DFT results

Y2Rh3GaSi4 in P-4m2
functional: r²SCAN
width of hyperbolic range: 0.00 eV
mean interband ε2 from 800 to 2500 nm: 32

CsNdMgTe3 in Cmcm
functional: r²SCAN+rVV10 shifted to the HSE06 gap
refractive index at 589 nm (along a): 2.83
refractive index at 589 nm (along b): 2.54
refractive index at 589 nm (along c): 2.71

LiCrO2 (lithium chromite) in Fd-3m
functional: r²SCAN+U
nearest neighbours (Cr–O): 2.00 Å
nearest neighbours (Li–O): 2.12 Å

RhPd2Cu9 in P4/mmm
functional: r²SCAN
elastic constant (C11): 207 GPa
elastic constant (C12): 161 GPa
elastic constant (C13): 157 GPa
elastic constant (C33): 210 GPa
elastic constant (C44): 78.9 GPa
elastic constant (C66): 84.4 GPa